crystal; theory; remark; energy change on exchange with a surface atom [eV]
a single Co adatom on Cu(100) with Ta in a quarter of its top layer; r2SCAN+rVV10; "the adatom is metastable, as it's lower once it enters or rearranges the surface; the adatom is partly embedded, or the surface buckles under it; the added element's arrangement is assumed"; -0.185
Ni monomer on Ag(110); r2SCAN+rVV10; the adatom is metastable, as it's lower once it enters or rearranges the surface; -0.138